Relaxed structures from a DFT study of randomly placed Cu atoms on Hf sites in HfN (Fm-3m); 2.9 per 100 lattice sites, or 6% of the Hf sites

They can include metastable forms, forms that only their symmetry keeps from distorting, and reference structures, such as a clean host or a free molecule. Many lattices were held, and may come from another functional. Learned potentials proposed many of the starting structures, and made any amorphous part.

A periodic cell (6 Cu, 98 Hf and 104 N atoms), relaxed in PBEsol with the lattice free:
208
Lattice="6.7368 -8.9848 6.7359 -11.2173 -6.728 0.0036 4.4912 -6.7292 -11.214" pbc="T T T"
N -4.475 -15.771 -8.977
Hf 0.038 -13.451 -8.973
N -2.193 -13.447 -8.97
Hf -2.27 -11.224 -8.957
N -0.01 -11.197 -8.969
Hf 2.239 -11.21 -8.968
N -4.485 -11.133 -8.982
N -2.256 -8.958 -8.967
N 2.249 -8.957 -8.993
Hf 4.498 -8.961 -8.964
Hf 0.001 -8.929 -8.959
Hf 2.173 -6.718 -8.956
N 4.433 -6.731 -8.996
Cu -4.682 -13.737 -8.717
Hf -0.049 -15.662 -6.77
Hf -2.269 -13.402 -6.755
Hf -4.488 -11.214 -6.764
Hf 2.227 -8.961 -6.779
Cu -1.717 -18.496 -6.698
N 0.112 -17.826 -6.727
Hf -4.447 -15.739 -6.731
N 2.235 -15.706 -6.713
N -2.248 -15.633 -6.725
N -0.018 -13.462 -6.716
Hf 2.242 -13.453 -6.718
N 4.468 -13.458 -6.724
N -4.464 -13.447 -6.664
Hf 6.699 -13.419 -6.72
N -6.743 -11.213 -6.718
N -2.242 -11.169 -6.726
Hf 0 -11.249 -6.731
N 2.215 -11.196 -6.716
Hf 4.436 -11.215 -6.723
N 6.669 -11.204 -6.728
N -4.489 -8.956 -6.734
N -0.012 -9.018 -6.733
N 4.487 -8.974 -6.73
Hf -2.231 -8.925 -6.742
N 2.316 -6.723 -6.732
Hf 4.543 -6.735 -6.734
Hf 2.213 -4.501 -6.748
Cu 0.266 -6.963 -6.464
Hf 6.738 -15.7 -4.55
Hf -0.011 -17.953 -4.494
N 2.234 -17.953 -4.478
N -2.237 -17.944 -4.452
Hf 4.497 -17.941 -4.462
N 6.744 -17.947 -4.475
N -4.48 -15.707 -4.487
Hf -2.231 -15.727 -4.527
N 0.009 -15.701 -4.549
Hf 2.224 -15.705 -4.466
N 4.486 -15.702 -4.465
N 8.989 -15.7 -4.48
N -2.245 -13.466 -4.494
Hf 4.483 -13.464 -4.476
N 6.747 -13.461 -4.48
Hf 8.997 -13.454 -4.513
N 2.24 -13.448 -4.47
Hf -6.733 -11.216 -4.495
N -4.487 -11.215 -4.491
Hf -2.243 -11.202 -4.489
N -0.001 -11.202 -4.478
Hf 2.233 -11.18 -4.466
N 4.485 -11.214 -4.481
Hf 6.761 -11.218 -4.517
N -6.741 -8.959 -4.497
Hf -4.5 -8.953 -4.498
N -2.24 -8.962 -4.49
Hf 0.023 -8.956 -4.465
N 2.235 -8.959 -4.543
Hf 4.457 -8.97 -4.489
Hf 2.237 -6.756 -4.457
N -4.487 -6.722 -4.501
Hf -2.226 -6.726 -4.518
N 4.482 -6.732 -4.496
Hf 0.007 -4.504 -4.518
N 2.241 -4.496 -4.492
N 0 -20.199 -4.408
Hf 2.251 -20.211 -4.433
Hf -4.48 -13.471 -4.434
Hf 0.001 -13.465 -4.445
N -0.009 -6.715 -4.431
Cu -0.238 -15.996 -2.506
Hf -4.479 -15.709 -2.255
N 6.74 -15.699 -2.302
N -4.48 -13.465 -2.253
N 9.002 -13.466 -2.261
N 2.239 -11.289 -2.253
N -6.74 -11.215 -2.265
N 6.743 -11.22 -2.255
Hf -2.295 -8.964 -2.253
N 4.526 -8.964 -2.256
N -0.056 -8.94 -2.255
N -2.232 -6.736 -2.256
N 2.236 -6.669 -2.257
Hf -2.242 -4.489 -2.255
N 0.005 -4.517 -2.26
Hf 0.047 -20.263 -2.187
Hf -2.24 -17.959 -2.198
N 0.004 -18.03 -2.245
Hf 2.226 -17.863 -2.231
N -2.277 -15.699 -2.241
N 2.31 -15.689 -2.237
Hf 4.575 -15.692 -2.201
Hf -2.205 -13.475 -2.247
Hf 2.214 -13.534 -2.234
N 4.478 -13.455 -2.239
Hf 6.738 -13.489 -2.214
N 0.009 -13.388 -2.237
Hf -4.493 -11.205 -2.236
N -2.228 -11.214 -2.244
Hf 4.496 -11.221 -2.236
Hf 0.027 -11.135 -2.235
Hf -6.738 -8.963 -2.239
N -4.514 -8.966 -2.24
N -8.981 -8.929 -2.237
Hf 0.034 -6.761 -2.199
N -6.75 -6.712 -2.205
Hf -4.492 -6.725 -2.235
Hf 4.455 -6.744 -2.242
Hf 2.242 -4.436 -2.244
Hf 0.007 -2.283 -2.242
Cu 2.484 -9.263 -1.996
Hf -4.489 -13.465 -0.059
N -2.241 -17.952 0.02
Hf 0.006 -17.927 -0.012
N -4.484 -15.678 -0.001
Hf -2.211 -15.695 -0.005
Hf 2.165 -15.701 -0.025
N 4.418 -15.698 0.001
N -2.246 -13.456 0.003
Hf 0 -13.477 -0.037
N 2.25 -13.46 -0.004
Hf 4.522 -13.496 -0.004
N 6.732 -13.405 -0.001
Hf -6.739 -11.214 -0.034
N -4.494 -11.218 0.024
Hf -2.237 -11.216 -0.003
N 0.005 -11.222 -0.003
Hf 2.242 -11.216 -0.004
N 4.487 -11.223 -0.003
Hf 6.729 -11.163 -0.014
N -6.74 -8.967 0.021
Hf -4.498 -8.968 0.017
N -2.24 -8.971 0.002
Hf 0.023 -8.976 -0.029
Hf 4.484 -8.97 -0.006
Hf -8.979 -8.939 0.023
N -8.978 -6.71 -0.048
Hf -6.772 -6.714 0.032
N -4.497 -6.728 0.01
Hf -2.239 -6.729 -0.005
N 0.009 -6.728 0.018
Hf 2.251 -6.745 -0.031
N 4.487 -6.726 0.021
N -6.742 -4.477 0.01
Hf -4.49 -4.485 0.008
N -2.237 -4.49 0.001
Hf 0.015 -4.48 -0.007
N 2.252 -4.484 0.017
Hf -2.241 -2.242 0.003
N 0.004 -2.23 0.006
N -0.015 -15.696 0.066
N 2.24 -8.961 0.062
Hf -2.248 -17.945 2.24
N -2.245 -15.69 2.224
N -4.49 -13.462 2.192
N -0.009 -13.464 2.244
Hf 2.246 -13.477 2.24
N 4.498 -13.475 2.235
N -6.742 -11.202 2.217
Hf 0.011 -11.219 2.241
N 2.257 -11.217 2.235
Hf 4.502 -11.234 2.229
N 6.734 -11.221 2.238
N -4.497 -8.979 2.238
N 0.005 -8.977 2.235
N 4.489 -8.967 2.24
N -2.23 -6.736 2.24
Hf -0.004 -6.73 2.24
N 2.263 -6.75 2.24
N 0.011 -4.478 2.242
Hf -4.49 -15.668 2.286
Hf -0.005 -15.7 2.302
Hf -2.268 -13.447 2.263
Hf -4.512 -11.243 2.273
N -2.254 -11.217 2.255
Hf -6.75 -8.971 2.281
Hf -2.244 -8.985 2.262
Hf 2.251 -8.969 2.301
Hf 4.515 -6.709 2.288
Hf 2.274 -4.534 2.292
Hf -2.271 -15.681 4.449
N -4.485 -15.754 4.491
N -2.163 -13.468 4.492
Hf 0.051 -13.461 4.506
N 2.27 -13.475 4.494
Hf -2.216 -11.228 4.494
N 0.01 -11.219 4.494
Hf 2.245 -11.238 4.487
N 4.5 -11.233 4.483
Hf 0.005 -8.973 4.494
N 2.255 -8.972 4.482
Hf 4.524 -8.995 4.481
N 4.363 -6.862 4.484
Cu -4.165 -13.29 4.784
Hf -4.458 -15.697 6.71

A periodic cell (6 Cu, 98 Hf and 104 N atoms), relaxed in PBEsol with the lattice free:
208
Lattice="-11.2102 0.0052 -6.7235 -4.5023 8.9697 8.9882 4.497 8.972 -8.9931" pbc="T T T"
Hf -4.471 8.946 -13.499
N -6.731 8.967 -13.479
N 0.01 8.959 -11.308
N -6.727 6.728 -11.228
Hf -4.488 6.744 -11.164
Hf -8.968 6.813 -11.184
Hf -6.746 8.971 -11.192
N -4.476 8.966 -11.229
Hf -2.208 8.961 -11.212
N -6.731 11.22 -11.227
Hf -4.477 11.205 -11.229
N -8.968 11.362 -9.151
Hf -8.969 4.416 -9.033
N -6.734 4.488 -8.987
N -8.97 6.648 -8.983
N -4.484 6.739 -8.966
Hf -6.78 6.764 -8.98
Hf -2.189 6.754 -8.992
N -6.719 8.973 -8.994
Hf -4.49 8.984 -8.971
N -2.244 8.967 -9.002
N 2.314 8.96 -9.044
Hf -6.767 11.21 -8.956
N -4.483 11.209 -8.984
Hf -2.199 11.193 -8.988
N -6.743 13.45 -8.991
Hf -8.982 13.505 -8.926
Cu 0.036 9.215 -8.682
Cu -8.972 9.713 -8.257
N -8.966 4.477 -6.759
Hf -8.974 6.687 -6.773
Hf -4.483 6.743 -6.757
Hf 0.016 6.748 -6.775
Hf -11.191 9.005 -6.753
Hf -6.756 9.004 -6.757
Hf -2.222 8.974 -6.767
Hf 2.234 8.968 -6.835
N 2.248 11.207 -6.785
N -8.981 13.492 -6.751
N -6.661 15.693 -6.75
N -6.736 2.225 -6.742
Hf -8.967 2.279 -6.678
Hf -6.736 4.479 -6.744
N -4.484 4.494 -6.736
Hf -2.234 4.49 -6.744
N -11.206 6.744 -6.733
N -6.736 6.74 -6.739
N -2.23 6.731 -6.744
N 2.249 6.727 -6.748
N -4.488 8.985 -6.744
N 0.009 8.969 -6.657
N -6.673 11.226 -6.744
Hf -4.431 11.214 -6.747
N -2.206 11.219 -6.743
Hf 0.009 11.234 -6.747
Hf -11.188 13.451 -6.693
Hf -6.785 13.462 -6.742
N -4.483 13.454 -6.738
Hf -2.19 13.459 -6.729
N -8.972 8.822 -6.604
Cu -9.108 11.454 -6.401
Cu -9.265 15.577 -6.444
N 2.243 8.996 -4.599
Hf 2.248 11.177 -4.562
Hf -11.215 2.228 -4.502
N -8.966 2.221 -4.467
Hf -6.717 2.229 -4.493
N -4.506 2.234 -4.492
N -11.223 4.482 -4.487
Hf -8.972 4.474 -4.476
N -6.728 4.485 -4.492
Hf -4.486 4.496 -4.489
N -2.232 4.487 -4.505
Hf 0.036 4.467 -4.498
N 2.242 4.55 -4.514
Hf -11.212 6.732 -4.486
N -8.97 6.736 -4.498
Hf -6.735 6.736 -4.497
N -4.485 6.737 -4.513
Hf -2.231 6.743 -4.499
N 0.01 6.721 -4.513
N -11.211 8.978 -4.492
Hf -8.978 9.001 -4.468
N -6.743 8.977 -4.505
Hf -4.49 8.979 -4.502
N -2.211 8.988 -4.503
N 0.006 11.143 -4.51
Hf -11.247 11.216 -4.476
Hf -6.752 11.219 -4.53
N -4.487 11.222 -4.511
Hf -2.21 11.245 -4.503
N -11.226 13.461 -4.468
Hf -8.974 13.469 -4.506
N -6.762 13.46 -4.495
Hf -4.542 13.457 -4.515
N -2.296 13.463 -4.502
Hf -11.24 15.71 -4.486
Hf -6.748 15.699 -4.528
N -4.487 15.696 -4.499
Hf 0.054 8.935 -4.419
N -8.984 11.211 -4.39
Cu 0.299 13.166 -4.413
N -8.974 15.701 -4.401
N -2.233 2.236 -2.265
Hf 0.019 2.224 -2.282
N -4.487 4.471 -2.268
Hf -2.243 4.481 -2.267
N 0.008 4.484 -2.263
Hf -4.489 6.736 -2.268
N -2.23 6.737 -2.255
Hf 0.047 6.756 -2.257
N -4.508 8.975 -2.258
Hf -2.273 8.982 -2.259
N -0.034 8.979 -2.254
N -6.722 11.218 -2.267
Hf -4.488 11.226 -2.262
N -2.219 11.217 -2.28
Hf 0.037 11.225 -2.252
N -4.49 13.472 -2.264
Hf -2.221 13.463 -2.28
N -6.743 15.699 -2.26
N -2.239 15.697 -2.262
Hf 0.018 15.686 -2.283
N -6.725 2.234 -2.242
Hf -4.483 2.199 -2.248
N -13.386 4.488 -2.246
Hf -11.18 4.483 -2.235
N -8.959 4.476 -2.229
Hf -6.729 4.488 -2.24
N -11.242 6.727 -2.236
Hf -8.971 6.718 -2.239
N -6.728 6.731 -2.249
Hf -11.224 8.978 -2.237
N -8.988 8.975 -2.231
Hf -6.741 8.975 -2.246
N -11.179 11.221 -2.248
Hf -8.943 11.217 -2.177
Hf -11.259 13.442 -2.24
N -8.994 13.462 -2.248
Hf -6.744 13.458 -2.244
N -0.001 13.465 -2.205
Hf -4.489 15.719 -2.235
Cu -13.274 10.91 -1.958
Hf -4.477 4.536 -0.064
N -13.466 6.737 -0.084
Hf -2.289 11.227 -0.063
Hf -2.264 2.229 -0.016
N 0 2.212 -0.026
N -4.484 2.306 -0.021
Hf -8.981 4.488 0.02
N -6.717 4.468 0.007
N -2.244 4.472 -0.024
Hf 0.008 4.474 -0.029
Hf -11.254 6.719 0.031
N -8.98 6.729 0.009
Hf -6.718 6.718 0.003
N -4.486 6.748 0
Hf -2.244 6.72 -0.011
Hf -13.466 8.932 0.027
N -11.227 8.959 0.007
Hf -8.981 8.962 0.01
N -6.73 8.965 0.007
Hf -4.478 8.979 -0.007
N -2.221 8.981 -0.012
Hf -11.234 11.205 0.01
N -8.994 11.208 0.023
Hf -6.737 11.222 -0.001
N -4.507 11.187 0.006
N -0.061 11.226 -0.013
Hf -4.494 13.397 -0.011
Hf -8.987 13.454 0.008
N -6.735 13.473 0.003
N -2.235 13.469 -0.013
N -4.506 15.64 -0.016
Hf -2.327 15.714 -0.025
N -0.094 15.692 -0.033
N -13.471 11.189 0.083
N -4.488 4.485 2.177
Hf -2.267 4.483 2.219
N -6.705 6.727 2.248
N -2.247 6.738 2.218
Hf -15.634 8.942 2.244
Hf -11.26 8.928 2.25
N -13.445 9.004 2.241
N -8.989 8.958 2.227
N -4.485 8.971 2.246
Hf -2.25 9.004 2.25
Hf -8.983 11.213 2.244
N -6.724 11.216 2.249
N -2.254 11.221 2.17
N -4.499 13.467 2.237
Hf -8.925 6.717 2.251
Hf -4.49 6.706 2.275
Hf -6.722 8.973 2.255
Hf -4.464 11.219 2.268
Hf -2.261 13.429 2.258
Hf -2.284 6.66 4.427
Hf -8.987 8.957 4.443
Hf -6.711 6.692 4.484
N -4.491 6.799 4.492
N -2.256 8.882 4.475
N -11.225 8.959 4.505
N -6.725 8.963 4.496
Hf -4.465 9.043 4.484
Hf -6.798 11.209 4.484
N -4.554 11.241 4.478
Hf -6.759 8.962 6.738
N -4.498 8.955 6.728

A periodic cell (6 Cu, 98 Hf and 104 N atoms), relaxed in PBEsol with the lattice free:
208
Lattice="-0.0001 -8.9766 8.9842 -4.493 8.9928 9.0006 -13.4542 -2.2421 -2.2438" pbc="T T T"
Hf -13.452 -4.477 0.02
N -8.968 -2.254 -0.008
N -13.428 -2.229 0.011
Hf -11.215 -2.241 0.004
N -11.187 0.015 0.014
Hf -8.958 -0.027 -0.003
Hf -6.726 -2.263 0.05
Hf -4.505 0.029 0.05
Cu -6.959 -0.189 1.966
N -9.039 -4.496 2.228
Hf -8.911 -2.266 2.247
N -11.19 -2.242 2.25
N -13.48 -4.483 2.264
Hf -11.267 -4.489 2.25
N -6.726 -2.263 2.26
Hf -13.459 -2.227 2.266
Hf -4.544 -2.204 2.275
N -2.268 -2.228 2.273
N -13.476 0.023 2.263
Hf -11.26 0.005 2.253
N -9.035 -0.011 2.268
N -4.431 0.026 2.274
Hf -2.193 0.024 2.264
Hf -8.924 2.206 2.307
Hf -4.528 2.239 2.268
N -11.188 2.251 2.255
N -2.254 2.26 2.293
Cu -6.454 -4.433 2.595
N -8.982 -6.708 4.423
Hf -8.949 -4.485 4.437
N -13.441 -6.722 4.514
Hf -11.179 -6.719 4.515
Hf -6.772 -6.709 4.47
Hf -13.464 -4.48 4.505
N -11.199 -4.474 4.501
Hf -4.445 -4.475 4.521
Hf -0.042 -4.508 4.511
N -2.249 -4.416 4.512
N -13.458 -2.23 4.514
Hf -11.211 -2.236 4.493
N -8.969 -2.237 4.476
Hf -6.732 -2.208 4.464
N -4.486 -2.225 4.514
Hf -2.238 -2.17 4.509
Hf -13.45 0.019 4.513
N -11.194 0.011 4.496
Hf -8.93 0.003 4.484
Hf -4.533 0.022 4.487
N -2.269 0.046 4.512
Hf -6.727 2.247 4.493
Hf -15.709 2.269 4.511
N -13.461 2.264 4.509
Hf -11.21 2.255 4.5
N -8.976 2.266 4.539
N -4.487 2.267 4.515
Hf -2.242 2.257 4.502
N -6.742 4.493 4.505
N -2.258 4.507 4.511
N -6.732 -4.483 4.607
N -6.73 0.022 4.584
Cu -8.739 -7.021 6.442
N -8.971 -4.32 6.607
Hf -13.456 -11.2 6.748
N -13.447 -8.953 6.739
Hf -11.183 -8.937 6.744
N -11.268 -6.718 6.747
N -6.657 -6.72 6.749
Hf -4.421 -6.717 6.73
Hf -0.038 -6.715 6.723
N -13.436 -4.482 6.748
Hf -2.243 -4.498 6.728
N -11.196 -2.233 6.75
Hf -8.964 -2.176 6.72
N -6.741 -2.233 6.749
N -2.254 -2.229 6.749
Hf -11.223 4.518 6.704
N -8.962 -9.04 6.759
Hf -13.5 -6.719 6.753
N -2.225 -6.717 6.811
Hf -11.181 -4.496 6.763
Hf -6.767 -4.489 6.817
N -4.518 -4.479 6.759
Hf -13.454 -2.23 6.758
Hf -4.496 -2.227 6.756
Hf -15.691 0.019 6.762
N -13.461 0.021 6.761
Hf -11.225 0.02 6.751
Hf -6.727 0.03 6.822
N -4.492 0.016 6.759
Hf -2.253 0.019 6.764
N -8.972 0.052 6.764
N -15.702 2.264 6.762
Hf -13.441 2.27 6.764
N -11.206 2.276 6.759
Hf -8.975 2.274 6.777
N -6.743 2.272 6.752
Hf -4.513 2.261 6.763
N -2.256 2.266 6.756
Hf -15.704 4.516 6.752
N -13.457 4.488 6.755
N -8.981 4.528 6.794
Hf -6.728 4.531 6.777
N -4.486 4.517 6.762
Hf -13.449 6.7 6.751
Hf -8.973 6.769 6.821
Cu -8.975 -5.225 8.251
N -6.722 -8.948 8.913
N -8.976 -2.059 8.854
N -11.22 4.516 8.94
Hf -13.441 -8.954 8.992
N -2.254 -8.955 8.999
N -13.437 -6.712 8.991
Hf -11.174 -6.71 8.979
Hf -6.753 -6.715 9.033
N -4.503 -6.716 8.989
N -15.703 -4.46 9.01
Hf -13.49 -4.478 8.992
N -11.266 -4.478 8.991
N -6.678 -4.482 9.014
Hf -4.453 -4.483 9.004
N -2.247 -4.478 8.992
Hf -11.176 -2.254 9.006
Hf -15.709 -2.211 9.006
N -13.437 -2.235 8.998
Hf -6.767 -2.241 9.034
N -4.507 -2.227 9.009
Hf -2.246 -2.221 8.998
N -15.707 0.02 9.015
Hf -13.446 0.012 9.007
N -11.205 0.021 9.01
N -6.747 0.032 9.047
Hf -4.504 0.029 9.02
N -2.256 0.022 9.006
Hf -15.713 2.262 9.024
N -13.466 2.265 8.979
Hf -11.22 2.305 9.034
N -8.972 2.308 9.037
Hf -6.74 2.288 8.994
N -4.492 2.271 9.027
N -15.689 4.509 9.007
Hf -13.42 4.514 9.032
Hf -9.013 4.531 9.044
N -6.751 4.524 9.044
Hf -4.505 4.507 9.01
Hf -6.731 6.775 9.03
N -4.491 6.756 9.011
Hf -2.249 -6.725 9.061
Hf -8.974 0.079 9.061
N -8.978 6.778 9.053
N -8.967 -6.864 9.153
Cu -8.984 -3.198 10.278
Hf -13.461 -6.71 11.238
N -13.436 -4.474 11.232
Hf -11.182 -4.458 11.22
N -4.516 -4.473 11.25
Hf -2.252 -4.471 11.248
Hf -6.768 -4.405 11.221
Hf -13.497 -2.242 11.23
N -11.273 -2.241 11.243
N -13.414 0.026 11.248
Hf -13.421 2.293 11.189
N -6.745 2.293 11.209
N -6.733 -6.66 11.26
Hf -15.699 -4.467 11.255
N -15.739 -2.209 11.255
N -6.679 -2.187 11.276
Hf -4.457 -2.222 11.253
Hf -11.172 -0.058 11.255
Hf -15.65 0.033 11.262
Hf -6.773 -0.01 11.263
N -4.509 0.026 11.263
N -8.977 0.122 11.259
N -11.217 2.226 11.26
N -15.696 2.268 11.267
Hf -4.515 2.273 11.298
Hf -9.009 2.354 11.267
Hf -6.681 4.516 11.309
N -4.475 4.512 11.257
N -8.903 4.555 11.262
N -8.97 -4.637 11.402
Cu -7.041 2.013 13.247
Hf -11.17 -2.23 13.45
N -15.711 -4.462 13.492
Hf -13.459 -4.465 13.477
N -11.205 -4.476 13.455
Hf -4.506 -4.46 13.494
Hf -8.968 -4.421 13.536
Hf -6.784 -2.257 13.464
Hf -15.704 -2.211 13.5
N -13.448 -2.221 13.488
N -4.511 -2.208 13.496
N -15.708 0.031 13.499
Hf -13.453 0.014 13.482
N -11.2 0.035 13.472
Hf -8.971 -0.006 13.469
N -6.73 -0.032 13.512
Hf -4.52 0.056 13.502
N -9.059 2.287 13.513
N -4.429 2.278 13.514
N -8.973 -2.213 13.572
N -15.692 -2.205 15.743
N -11.213 -2.212 15.75
N -6.747 -2.201 15.743
Hf -4.506 -2.211 15.742
Hf -11.222 0.025 15.698
N -8.992 0.033 15.749
N -4.493 0.034 15.747
Hf -6.74 0.052 15.739
